Computed values

We ran HSE12 on rock-salt cadmium(II) selenide (under biaxial strain of +2% in the (001) plane) and found that its energy difference ΔE with respect to the unstrained lattice is 6.786 meV/atom and its mean biaxial stress (tension positive) is 2.251 GPa.
We ran optB88-vdW on tetragonal Pb4CdTe5 (I4/mmm, #139) and found that its formation enthalpy is -0.47 eV per atom.
We ran r2SCAN+rVV10 on Ni5PTe2 (I4/mmm) and found that its average volume per atom is 16.0 Å^3/atom.
When Ga3N2As (P3m1) (-2% biaxial strain in the (10-10) plane) is calculated with GGA-PBEsol, the average volume per atom is 14.3 Å^3/atom.
We ran DFT-LDA on tetragonal KNaOsO4 (I-4, #82) and found that its calculated VBM–CBM gap is 1.02 eV.
We ran r²SCAN on cubic IrIn2 (Fm-3m, #225) and found that its calculated VBM–CBM gap is 0.00 eV.
When monoclinic Rb2AuCuTe2 (C2/m, #12) is calculated with r²SCAN, the minimum optical phonon frequency ω_min at the Γ point (imaginary modes negative) is 15.48 cm⁻¹.
When orthorhombic ScHf4Ti (Amm2, #38) (under biaxial strain of +2.4% in the (100) plane) is calculated with HSE, the calculated VBM–CBM gap is 0.00 eV.
When tetragonal BaSrCu2S2F2 (P4mm, #99) is calculated with BEEF-vdW, the elastic Debye temperature θ_D is 290.9 K.
We ran DD-RSH-CAM on rhombohedral InC3O6H3 (R3m, #160) and found that its calculated direct band gap is 6.798 eV.
We ran r2SCAN+D4 on tetragonal CdMg4S4Se (I-4m2, #119) and found that its average volume per atom is 23.7 Å^3/atom.
When hexagonal GaBr2I (P63/mmc, #194) ((11-20)-plane biaxial strain: -1.5%, cell clamped out of plane) is calculated with GGA-PBEsol, the energy difference ΔE with respect to the unstrained lattice is 2.813 meV/atom and the mean biaxial stress (tension positive) is -0.803 GPa.